DFT results

Formula & Symmetry & Functional & Remark & Result & lab value \\
\hline
SrLu$_2$O$_2$F$_4$ & Aea2 & r²SCAN+rVV10 & - & mean atomic volume 13.8 Å³ per atom & - \\
BaAuBi & F-43m & r²SCAN+rVV10 & - & heat of formation -0.75 eV atom⁻¹ & - \\
KV$_2$O$_4$ & P2$_1$/m & r²SCAN+U & - & heat of formation -2.43 eV atom⁻¹ & - \\
Ca2Bi2TeCl5 & P-3m1 & r²SCAN+rVV10 & - & heat of formation -1.87 eV atom⁻¹ & - \\
ottemannite Sn$_2$S$_3$ & Pnma & r²SCAN+rVV10 & - & heat of formation -0.52 eV atom⁻¹ & formation enthalpy -263.59 kJ/mol, or -0.54639 eV/atom (298 K) \\
IrAu$_2$Zn$_3$ & Amm2 & r²SCAN & - & crystal density 14.43 g/cm^3; energy above the convex hull of competing phases 6 meV per atom; cohesive energy of the solid 3.29 eV atom⁻¹; N(E$_F$) 0.27 per eV per atom & - \\
Y$_3$Au$_4$In$_2$ & Amm2 & r²SCAN & - & bulk modulus B 95 GPa & - \\
orthorhombic Ag2SO4 & Fddd & GGA-PBE & - & net magnetization 0.00 μB per atom & - \\
Li$_2$Mo$_5$Ga & P4/mmm & GGA-PBE & - & calculated band gap 0.00 eV & - \\
MoFe$_4$Si$_3$ & Im$\bar{3}$m & GGA-PBE & - & crystal density 7.33 g/cm^3; energy above the convex hull of competing phases 118 meV per atom; cohesive energy of the solid 5.25 eV atom⁻¹; N(E$_F$) 0.60 per eV per atom & - \\
SrNp$_3$As$_3$ & R3c & GGA-PBE & - & mean atomic volume 25.2 Å³ per atom & - \\
chalcopyrite CuAlSe$_2$ & - & HSE06 under pressure (with r²SCAN's cells and pressures) & - & HSE06 band gap volume deformation potential -4.72 eV; HSE06 volume deformation potential of the minimum direct band gap -4.72 eV & - \\
Rb$_2$MoBr$_6$ & P4/mnc & r²SCAN+U+rVV10 & - & largest local moment 1.60 μB; saturation magnetic polarisation J$_s$ 0.00 T; energy advantage of parallel spin alignment over the best alternative arrangement -4 meV per magnetic atom & - \\
V5O4(PO4)2 & P1 & r²SCAN & - & largest local moment 1.80 μB; saturation magnetic polarisation J$_s$ 0.06 T; energy advantage of parallel spin alignment over the best alternative arrangement -83 meV per magnetic atom & - \\
ruarsite (RuAsS) & P21/c & r²SCAN & - & crystal density 7.09 g/cm^3; energy above the convex hull of competing phases -21 meV per atom; cohesive energy of the solid 4.64 eV atom⁻¹ & density 7.08 g/cm³ (ruarsite) \\
CoRh$_3$S$_8$ & R$\bar{3}$ & r²SCAN & - & largest local moment 1.73 μB; saturation magnetic polarisation J$_s$ 0.15 T; absolute spin polarisation at the Fermi level 19 %; energy advantage of parallel spin alignment over the best alternative arrangement 12.7 meV per magnetic atom & - \\
Ag3SbTe3 & Cc & r²SCAN+rVV10 & - & G 12.1 GPa; Young's modulus 32.4 GPa & - \\
Ba$_6$Pd & P2$_1$/m & r²SCAN & - & heat of formation -0.19 eV atom⁻¹ & - \\
GdAuAl & Pnma & r²SCAN & the magnetic order is undecided & net magnetization 2.45 μB per atom & - \\
AsI$_3$ & P2$_1$/c & r²SCAN+D4 & - & net magnetization 0.00 μB per atom & - \\
Ba$_2$Sr(O$_2$)$_3$ & P$\bar{6}$2m & r²SCAN & - & heat of formation -2.00 eV atom⁻¹ & - \\
Ca5MgPb3 & P63/mcm & r²SCAN & - & mean atomic volume 29.8 Å³ per atom & - \\
Au2Sn3Sb & R-3 & r²SCAN & - & calculated band gap 0.00 eV & - \\
OsTeSe & Pmn21 & r²SCAN & - & crystal density 10.51 g/cm^3; energy above the convex hull of competing phases 32 meV per atom; cohesive energy of the solid 4.48 eV atom⁻¹ & - \\